Computed values

| crystal | symmetry | case | functional | resistivity ρ at 300 K [uOhm cm] |
|---|---|---|---|---|
| Mg5InSi | P4/mmm | - | DFT (PBEsol) | 11.4 |
| Ti3Ag2Ga | P4/mmm | - | DFT (r2SCAN) | 31.6 |
| PdAuAgCu | P4mm | - | DFT (PBEsol) | 2.5 |
| Ba2SrCd2 | P-3m1 | - | DFT (r2SCAN) | 88.2 |
| Y2Zn2Te | P-6m2 | - | DFT (r2SCAN) | 68.3 |
| ZrIn2Ga | I4/mmm | - | DFT (PBEsol) | 11.3 |
| PtRhCuAl | P4_2/mmc | - | DFT (r2SCAN) | 9.9 |
| V4GaC2As | P-6m2 | - | DFT (PBEsol) | 27.9 |
| TiIr2Al | I4/mmm | - | DFT (PBEsol) | 21.6 |
| La3AuN3 | P4/mmm | - | DFT (r2SCAN) | 25.9 |
| TaW2MoCo2 | Fmm2 | at the lattice parameters of TaNb2MoCo2 | DFT (PBEsol) | 83.5 |
| Zr2PdN | R3m | at the lattice parameters of Ti2PdN | DFT (r2SCAN) | 17.0 |
| SrAgIn2Sn | I4mm | - | DFT (PBEsol) | 15.5 |
| TaTi2Ru | P4/mmm | on the lattice of ZrTi2Ru | DFT (PBEsol) | 32.2 |
| Mo2VSi6 | C222 | at the lattice parameters of Ti2VSi6 | DFT (PBEsol) | 36.4 |
| ScPdAg | I4mm | on the lattice of ScAuAg | DFT (r2SCAN) | 16.3 |
| Y2Ir2Cu | Immm | - | DFT (r2SCAN) | 34.9 |
| SrPdCu4 | P-6m2 | - | DFT (r2SCAN) | 8.5 |
| Mo6PtGa | Pm-3 | - | DFT (r2SCAN) | 50.6 |
| Ni2Ga2Ge | P-3m1 | - | DFT (PBEsol) | 10.3 |
| SrAg2Si2 | I4/mmm | - | DFT (r2SCAN) | 10.2 |
| Hf4AsGaN2 | P-6m2 | at the lattice parameters of Hf4AuGaN2 | DFT (r2SCAN) | 48.6 |
| CaAg3Zn2 | Cmmm | - | DFT (r2SCAN) | 10.8 |
| TiCu2Ga | P4/mmm | - | DFT (PBEsol) | 25.0 |